## Al2SiO5 [#58], Cu-on-Si substitution, 1 out of 4
r2SCAN results
energy of substitution: 10.12 eV

## InGa6As7 [#44], Be-on-Ga substitution (site 2 of 3), 1 out of 12
LDA results
remark: doubtful: it includes the strain energy of another functional's geometry
energy of substitution: 0.61 eV

## In2GaAs2Sb [Pmm2], Si substituting for Ga (next to 4 As), 1 in 4
r2SCAN results
remark: doubtful
energy of substitution: 1.38 eV

## 4Hb-TaS2 [P63/mmc], Mg substituting for Ta (site 1 of 2), 1 in 12
r2SCAN results
remark: doubtful: it includes the strain energy of another functional's geometry
energy of substitution: 0.53 eV

## SrRu2P2 [#139], Pd-on-Ru substitution, 1 out of 10
r2SCAN results
energy of substitution: 0.40 eV

## Cs2Ca2PAs [#99], Na-on-Ca substitution, 1 out of 8
r2SCAN results
energy of substitution: 2.27 eV

## WC-type niobium nitride [#187], La-on-Nb substitution, 1 out of 18
MACE-MPA-0 (machine-learned potential) results
energy of substitution: 2.51 eV

## WAlO4 [#65], La-on-W substitution, 1 out of 4
vdW-DF-C09 results
remark: doubtful: it includes the strain energy of another functional's geometry
energy of substitution: -1.13 eV

## BaH5O3Br [#129], Te-on-Br substitution, 1 out of 4
rVV10 results
energy of substitution: 3.45 eV

## La8Sb5Te [#82], Mo-on-Sb substitution (site 2 of 2), 1 out of 10
AM05 results
remark: doubtful: it includes the strain energy of another functional's geometry
energy of substitution: 4.48 eV

## MoWS2Te2 [#187], Bi-on-Mo substitution, 1 out of 4
rev-vdW-DF2 results
energy of substitution: 3.51 eV

## Mg2ScPd2 [P-3m1], Ag substituting for Mg, 1 in 12
optB88-vdW results
remark: doubtful: it includes the strain energy of another functional's geometry
energy of substitution: 0.50 eV